When Cr_Sn in rutile tin(IV) oxide (charge -1, spin 3/2, about D2h symmetry, nucleus: Sn with 6 O at 2.03 to 2.09 Å, 3.68 Å from the atom with the most spin, mean of 4 alike) is calculated with PBEsol on HSE06 geometries (remark: not a gapped ground state in this method; the isotropic part lacks core polarization), the Fermi contact term of the ¹¹⁹Sn hyperfine interaction is -114 MHz and the axial component b of the tin-119 hyperfine tensor (A∥ = A_iso + 2b) is -0.90 MHz.